crystal & system & theory & remark & result \\
\hline
Si(111) with every top Si atom bearing a single H & etch step (*Si)2SiCl2 → the surface without it + SiCl2(g) (SiCl2 leaving; once the site has reacted with 1 HCl), 1.15 nm² cell & transition-state theory on rev-vdW-DF2//r2SCAN+rVV10 & r2SCAN+rVV10 missed its lab check on barriers; the products lie above the transition state; the saddle may be that of another motion & decimal logarithm of the rate constant for surmounting the barrier (s⁻¹) at T = 25 °C -23.8; decimal logarithm of the rate constant for surmounting the barrier (s⁻¹) at T = 250 °C -7.0; decimal logarithm of the rate constant for surmounting the barrier (s⁻¹) at T = 600 °C 2.0 \\
(101) surface of α-cristobalite SiO2 with a surface NH2 density of 4.9 nm⁻² & reaction N-H* + HfCl4 → N-HfCl3* + HCl (first ligand exchange), 1.63 nm² cell & transition-state theory on HSE06-D3(BJ)//r2SCAN+rVV10 & r2SCAN+rVV10 missed its lab check on barriers; the products lie above the transition state; the surface is metastable, as it has a lower form & base-10 logarithm of the rate constant (s⁻¹) at 100 °C, with the adsorbed state as the initial state -1.9; base-10 logarithm of the rate constant (s⁻¹) at 200 °C, with the adsorbed state as the initial state 1.0; base-10 logarithm of the rate constant (s⁻¹) at 300 °C, with the adsorbed state as the initial state 3.0; base-10 logarithm of the rate constant (s⁻¹) at 400 °C, with the adsorbed state as the initial state 4.4 \\
otherwise hydrogen-covered silicon (001)-(2×1) surface & reaction SiH2Cl2(g) → SiHCl2* + H* (dissociative adsorption) at the two atoms of one dimer (bare Ge and bare Ge), 2.36 nm² cell & transition-state theory on ωB97M-V//r2SCAN+rVV10 & r2SCAN+rVV10 missed its lab check on barriers & base-10 logarithm of the rate constant (s⁻¹) at 800 °C, with the adsorbed state as the initial state 8.8; base-10 logarithm of the rate constant (s⁻¹) at 1000 °C, with the adsorbed state as the initial state 9.3 \\